a-HfO₂ (6.7 OH/nm²), inhibitor layer of trimethoxy(phenyl)silane (bound by SiPh(OMe)3 + H* → SiC8H11O2* + CH4O), 1.19 nm² cell
functional: HSE06-D3(BJ)//r²SCAN+rVV10
remark: r2SCAN+rVV10 missed its lab check on layers' densities and losses; one patch of a glass that a learned potential made; sensitive to the site
ΔE per molecule added, θ = 0 → 0.8 nm⁻²: -1.45 eV
ΔE per molecule added, θ = 0.8 → 1.7 nm⁻²: -1.23 eV
ΔE per molecule added, θ = 1.7 → 2.5 nm⁻²: -0.64 eV
ΔE per molecule added, θ = 2.5 → 3.3 nm⁻²: 0.69 eV

hydroxyl-covered (0001) plane of α-phase Al₂O₃ with 15.3 × 10¹⁴ bridging OH groups per cm², ordered monolayer of the silanetriol C2H8O3Si (O-H* + R-Si(OH)3 → O-Si(OH)2R* + H2O, R = ethyl)
functional: rev-vdW-DF2
remark: not checked against measurements; the silanes aren't cross-linked; a small difference, which magnifies errors
ΔE per added molecule (3.41 → 5.11 molecules/nm², ΔE < 0 favorable): 1.1 eV

bare (111)-oriented copper surface, ordered monolayer of the carboxylic acid C12H24O2 (R-COOH → RCOO* + ½ H2, R = undecyl)
functional: BEEF-vdW on rev-vdW-DF2 geometries
remark: not checked against measurements; a small difference, which magnifies errors
ΔE per added molecule (3.64 → 4.55 molecules/nm², ΔE < 0 favorable): -1.0 eV
ΔE per added molecule (4.55 → 5.21 molecules/nm², ΔE < 0 favorable): -0.3 eV

Ru (0001), bare, inhibitor layer of 1-hexene (bound by BuCHCH2 → C6H11* + ½ H2), 1.57 nm² cell
functional: RPBE//r²SCAN+rVV10
remark: r2SCAN+rVV10 missed its lab check on layers' densities and losses; the full layer's count is a toss-up
ΔE per molecule added, θ = 3.8 → 4.4 nm⁻²: -0.85 eV
ΔE per molecule added, θ = 4.4 → 5.1 nm⁻²: 2.47 eV